Computed values

| Formula | Symmetry | Case | Theory | Remark | Result |
|---|---|---|---|---|---|
| nevskite (BiSe) | P-3m1 | Ta substituting for Bi (site 1 of 3), 1 in 18 | rVV10 | doubtful: the moment doesn't fit the electron count, so bands are partly filled on this k-mesh | calculated energy gap between occupied and unoccupied states 0.000 eV |
| Al₃As₂Sb | No. 186 | (101̄0) face, d_slab = 7.1 Å | HLE16 | - | ionisation energy 6.06 eV |
| Ni₄CuAl₅ | No. 123 | (101) face, d_slab = 8.5 Å | HSE06 hybrid DFT | - | work function 4.40 eV |
| Co2Ag2Cu | C2/m | - | EAM (force field) | - | Hill shear modulus 36.39 GPa; Hill-averaged Young's modulus 100.2 GPa; Poisson's ratio ν_H in the Hill approximation 0.377; v_L (polycrystal) 4.406 km s⁻¹; transverse acoustic velocity v_T in polycrystalline form 1.960 km s⁻¹; Debye temperature from elastic constants 273.7 K |
| Nb₈Ir | No. 69 | - | DFT (PBEsol) | - | electronic DOS in a window of about ±0.2 eV centered on the Fermi energy 0.811 states/eV per atom; Hill shear modulus 70.60 GPa; Hill-averaged Young's modulus 190.1 GPa; Poisson's ratio ν_H in the Hill approximation 0.346; v_L (polycrystal) 5.439 km s⁻¹; transverse acoustic velocity v_T in polycrystalline form 2.636 km s⁻¹ |
| AsP | No. 11 | - | vdW-DF2 | doubtful: it includes the strain energy of another functional's geometry | enthalpy of formation 0.17 eV per atom |
| CaTl₂I₄ | No. 12 | (100) face, d_slab = 13.0 Å | optB88-vdW | doubtful: the cells may differ in a second way, such as a distortion that only some of them made, so their differences needn't come from the stated change | ionisation energy 5.96 eV |
| L12 FePt₃ | - | Pt-site Sc, 8.33% Sc-doped | DFT (PBEsol) | not the ground state | electronic DOS in a window of about ±0.4 eV centered on the Fermi energy 0.947 states/eV per atom; degree of spin polarisation around E_F -47.49 %; cell spin magnetic moment 15.69 Bohr magnetons; highest spin magnetic moment among all atomic sites 3.147 Bohr magnetons |